Computed values

Nd2SbTe3 [P21/m] by r²SCAN+rVV10 => difference between the maximum and minimum plasma frequencies 4.73 eV
chalcopyrite AgGaSe2 [I-42d] by r²SCAN+rVV10 => ρ 5.69 g cm⁻³, decomposition energy ΔE_d (compound minus competing phases) -29 meV/atom, atomisation energy per atom 3.42 eV/atom; vs measured: density 5.84 g/cm³ (chalcopyrite, X-ray), cohesive energy 3.651 eV per atom (mass spectrometry)